Simulation summary

clean (110) facet of W, reaction Zr(NMe2)4 → C8H23N4Zr* + H* (by C-H scission; Zr(NMe2)4 = tetrakis(dimethylamido)zirconium) at a full inhibitor layer of acetylacetone (enol) (bound by Hacac → C5H7O2* + ½ H2; 2.7 per nm²), 1.48 nm² slab cell, gas phase at 10 Pa; transition-state theory on optB88-vdW//r2SCAN+rVV10 (remark: not checked against measurements; a product has no bond to the surface, and might desorb; an unconfirmed saddle; assumes that the H is carried off; with estimated vibrations); log₁₀ of the net reaction rate per surface site (s⁻¹) at 150 °C, side reactions ignored -18.4; log₁₀ of the net reaction rate per surface site (s⁻¹) at 250 °C, side reactions ignored -16.3; log₁₀ of the net reaction rate per surface site (s⁻¹) at 350 °C, side reactions ignored -14.8